Calculated properties

Within transition-state theory on r2SCAN+rVV10, the reaction CHO2* + H2 → HCOOH + H* at a full inhibitor layer of HCOOH (bound by HCOOH + OH* → CHO2* + H2O; 4.1 per nm²) on amorphous SiO<sub>2</sub> with 4.1 OH/nm² (1.45 nm² periodic slab, gas held at 10 Pa) (remark: this method missed its lab check on layers' densities and losses; one patch of a glass that a learned potential made; the slab has a lower form) is found to have a Arrhenius activation energy of the reaction from the adsorbed state (250 °C) of 1.08 eV, a log10 of the prefactor of the reaction from the adsorbed state in s⁻¹ (250 °C) of 9.4, a log10 of the rate constant of the reaction from the adsorbed state in s⁻¹ (250 °C) of -0.9, a log10 of the reverse rate constant in s⁻¹ (250 °C) of 7.0, a Arrhenius activation energy of desorption of the gaseous product (250 °C) of 0.39 eV and a log10 of the prefactor of desorption of the gaseous product in s⁻¹ (250 °C) of 15.7.
N on C's site with added H near the interface of SiO2 on 4H-SiC(11-20) (interface 1, 2.4 Å inside the 4H-SiC) was studied in TASK (remark: one site in one model; one charge is only metastable; the passivant doesn't stay bonded at the defect; its depth differs with its charge; the same calculation in HSE06 missed its lab check), where its transition level above valence band of 4H-SiC (+2/0) equals -0.12 eV.
Within ωB97X-D3(BJ), gaseous Zn(CH2Ph)Cl (name: (benzyl)chlorozinc) is found to have a zero-point energy of 3.275 eV.
Within r2SCAN, an O atom (bonded to 1 In and 2 Ga; to 1 In, 2 Ga and 1 Zn without the defect; 3.42 Å from the defect) at an O vacancy (charge 0; the missing O was bonded to 2 In and 1 Ga; nearest metals Ga at 1.2 Å, In at 1.8 Å, In at 2.6 Å, Ga at 3.3 Å and Zn at 3.6 Å) in low-density amorphous InGaZnO<sub>4</sub> (5.53 g/cm³) (remark: not checked against measurements; a learned potential made the glass; with the core hole its sign may differ) is found to have an initial-state O 1s binding-energy shift (relative to its element's mean in the defect-free film) of 0.17 eV and an initial-state O 1s binding-energy shift (relative to the same atom without the defect) of -0.45 eV.
The etch step (*N)SnF3 + HF(g) → *NH + SnF4(g) (HF breaking the last Sn-N back bond; once the site has reacted with 2 HF; Sn in place of the reacting Si atom; the site also has a dative bond to *NH; the site also has a dative bond to *NH2) on (0001) face of beta-Si<sub>3</sub>N<sub>4</sub> carrying 6.0 NH<sub>2</sub> and 6.0 NH groups per square nanometer (cell area 1.50 nm²) was studied in HSE06-D3(BJ)//r2SCAN+rVV10, where its calculated gap of the thin slab with its surface states (before the step) equals 4.84 eV, its highest occupied level of the slab (before the step, relative to vacuum) equals -5.92 eV, its lowest unoccupied level of the slab (before the step, relative to vacuum) equals -1.08 eV, its calculated gap of the thin slab with its surface states (after the step, with any gaseous product gone) equals 4.34 eV, its highest occupied level of the slab (after the step, with any gaseous product gone, relative to vacuum) equals -5.13 eV and its lowest unoccupied level of the slab (after the step, with any gaseous product gone, relative to vacuum) equals -0.79 eV.
The reaction SiMe3(OMe) → SiMe3* + OMe* (with further changes of bonds; SiMe3(OMe) = methoxytrimethylsilane) on amorphous HfO<sub>2</sub> with 6.7 OH/nm² (surface cell area 1.19 nm²) was studied in rev-vdW-DF2//r2SCAN+rVV10 (remark: not checked against measurements; one patch of a glass that a learned potential made; other bonds change too), where its reaction energy (from the separated reactants to the adsorbed products) equals -1.30 eV.
Within PBE0-D3(BJ)//ωB97X-D3(BJ), the gas-phase dissociation S(OH)(OEt) → S(OH) + OEt (remark: not checked against measurements; a structure keeps a stray imaginary mode) is found to have a bond dissociation energy at 0 K of 2.58 eV.
*Si<sub>2</sub>H<sub>6</sub> → *SiH<sub>3</sub>SiH<sub>2</sub> + *H over Cu(111) was studied in RPBE//rev-vdW-DF2 (remark: not checked against measurements; an adsorbate has partly split), where its reaction energy (each species adsorbed separately) equals -0.07 eV.
Within r2SCAN with half a core hole, an O atom (of a hydroxyl; neighbours Ga at 1.85 Å (which has 4 O), Ga at 1.94 Å (5 O); H at 1.008 Å; 1.01 Å from the defect) at interstitial H (charge +1; as a hydroxyl; nearest metals Ga at 2.2 Å, Ga at 2.3 Å, Ga at 2.6 Å, Ga at 2.9 Å and Ga at 2.9 Å) in amorphous-phase Ga<sub>2</sub>O<sub>3</sub> (remark: such values missed their lab check; a learned potential made the glass; includes a lasting rearrangement of the glass) is found to have a shift of the onset of the O K-edge absorption (relative to the same atom without the defect) of 1.63 eV and a shift of the centroid of the O K-edge absorption (relative to the same atom without the defect) of 1.48 eV.
V<sub>Si</sub> in orthorhombic Si<sub>2</sub>N<sub>2</sub>O [Cmc2<sub>1</sub>] (net spin moment: 1 μB for charge -1, 0 μB for charge -2, metastable defect configuration for charge -2) was studied in HISS (remark: one charge is never the lowest (negative U); such barriers missed their lab check, and real ones can be far lower), where its classical capture barrier from the configuration-coordinate curves (electron capture at charge -1) equals 1.96 eV, its Marcus capture barrier (electron capture at charge -1) equals 2.00 eV and its Marcus capture barrier (hole capture at charge -2) equals 0.73 eV.
Within r2SCAN with semicore states, an O atom (bonded to 1 In and 2 Ga at 1.86 to 2.19 Å) in amorphous In-Ga-Zn oxide (In:Ga:Zn = 1:4:1) (defect-free, quenched sample 2) (remark: such values missed their lab check; a learned potential made the glass) is found to have a quadrupole coupling C_Q of ¹⁷O of 6.50 MHz.
An unsupported 2.87-nm-thick nanosheet with (100) faces, made of cubic NiSi<sub>2</sub> [Fm-3m] (21-layer slab, Si-terminated on both sides) was studied in RPBE on rescaled r2SCAN geometries (remark: not checked against measurements), where its excess energy over the bulk crystal (0 K, surplus atoms referred to diamond Si) equals 0.078 eV/atom and its excess energy per nominal surface area (0 K, surplus atoms referred to diamond Si) equals 1.33 J/m².